DFT results

When an NbOI2-type monolayer of NbOI2 (at +4% biaxial strain, uniform polarization reversal at fixed lattice, s is the path length over all atoms) is calculated with r²SCAN+rVV10 (remark: not checked against measurements), the metal polar displacement along the M–O chain axis at s = 0.06 Å is 0.23 Å, the metal polar displacement along the M–O chain axis at s = 0.16 Å is 0.18 Å, the metal polar displacement along the M–O chain axis at s = 0.25 Å is 0.12 Å, the metal polar displacement along the M–O chain axis at s = 0.38 Å is 0.03 Å and the metal polar displacement along the M–O chain axis at s = 0.48 Å is 0.00 Å.